{"compound": "tetragonal Ni5Sc4Y", "space_group": "P4/mmm, no. 123", "method": "r2SCAN", "unscreened Drude plasma energy [eV]": 5.20, "minimum principal-axis bare plasma energy ħω_p,min [eV]": 3.19, "lowest-energy plasmon [eV]": 13.12, "localized surface plasmon resonance quality factor −ε1/ε2 at 633 nm": 0.23, "solar absorptance at zero transmittance [%]": 41, "daylight transmission at 10 nm thickness [%]": 46}
{"compound": "ScVRu2", "space_group": "P4/mmm", "method": "r2SCAN", "unscreened Drude plasma energy [eV]": 4.83, "minimum principal-axis bare plasma energy ħω_p,min [eV]": 4.61, "lowest-energy plasmon [eV]": 11.06, "solar absorptance at zero transmittance [%]": 38, "daylight transmission at 10 nm thickness [%]": 9, "width of the hyperbolic region [eV]": 0.00}
{"compound": "orthorhombic PdSe3SrY", "space_group": "Cmcm, no. 63", "method": "r2SCAN", "unscreened Drude plasma energy [eV]": 1.91, "minimum principal-axis bare plasma energy ħω_p,min [eV]": 1.25, "lowest-energy plasmon [eV]": 1.32, "width of the transparency window above the plasmon [eV]": 0.00, "solar absorptance at zero transmittance [%]": 73, "daylight transmission at 10 nm thickness [%]": 72}
{"compound": "tetragonal CuRh3Y4", "space_group": "P4/mmm, no. 123", "method": "r2SCAN", "unscreened Drude plasma energy [eV]": 4.75, "lowest-energy plasmon [eV]": 10.35, "localized surface plasmon resonance quality factor −ε1/ε2 at 633 nm": 0.43, "solar absorptance at zero transmittance [%]": 40, "daylight transmission at 10 nm thickness [%]": 43, "width of the hyperbolic region [eV]": 0.00}
{"compound": "LiY3Rh2", "space_group": "P-3m1", "method": "r2SCAN", "unscreened Drude plasma energy [eV]": 3.52, "lowest-energy plasmon [eV]": 11.09, "localized surface plasmon resonance quality factor −ε1/ε2 at 633 nm": 0.26, "solar absorptance at zero transmittance [%]": 45, "daylight transmission at 10 nm thickness [%]": 38, "width of the hyperbolic region [eV]": 0.00}
{"compound": "orthorhombic CoIrRh", "space_group": "Imm2, no. 44", "method": "r2SCAN", "unscreened Drude plasma energy [eV]": 5.72, "minimum principal-axis bare plasma energy ħω_p,min [eV]": 5.02, "localized surface plasmon resonance quality factor −ε1/ε2 at 633 nm": 0.42, "solar absorptance at zero transmittance [%]": 25, "daylight transmission at 10 nm thickness [%]": 9, "width of the hyperbolic region [eV]": 0.00}
{"compound": "tetragonal CuGa2Rh4Y", "space_group": "P4/mmm, no. 123", "method": "r2SCAN", "unscreened Drude plasma energy [eV]": 3.69, "minimum principal-axis bare plasma energy ħω_p,min [eV]": 3.24, "lowest-energy plasmon [eV]": 13.75, "solar absorptance at zero transmittance [%]": 46, "daylight transmission at 10 nm thickness [%]": 19, "width of the hyperbolic region [eV]": 0.00}
{"compound": "tetragonal Ga5RhSc2", "space_group": "I4/mmm, no. 139", "method": "r2SCAN", "unscreened Drude plasma energy [eV]": 5.31, "minimum principal-axis bare plasma energy ħω_p,min [eV]": 4.76, "lowest-energy plasmon [eV]": 14.63, "localized surface plasmon resonance quality factor −ε1/ε2 at 633 nm": 0.21, "solar absorptance at zero transmittance [%]": 35, "daylight transmission at 10 nm thickness [%]": 21}